Calculated properties

ordered Mg0.5Zn0.5O (space group P3m1, No. 156), neutral Zn-on-Mg antisite defect (site 2 of 2), 32-site supercell; DFT-PBEsol; mean outward displacement of first-shell atoms from the defect site 0.011 angstrom; maximum host-atom displacement Δr_max 0.018 angstrom
ordered Ga0.8Al0.2Sb (space group Cm, No. 8), neutral Al-on-Ga antisite defect (site 4 of 4), 30-site supercell; DFT-PBE; mean outward displacement of first-shell atoms from the defect site 0.004 angstrom; maximum host-atom displacement Δr_max 0.006 angstrom
In4GaAs2Sb3 (space group Cm, No. 8), neutral vacant In site (site 4 of 4), 30-site supercell; DFT-r2SCAN; mean outward displacement of first-shell atoms from the defect site -0.441 angstrom; maximum host-atom displacement Δr_max 0.586 angstrom
ZnNi3O4 (space group R-3m, No. 166), neutral vacant Zn site, 32-site supercell; DFT-PBEsol; mean outward displacement of first-shell atoms from the defect site 0.054 angstrom; maximum host-atom displacement Δr_max 0.118 angstrom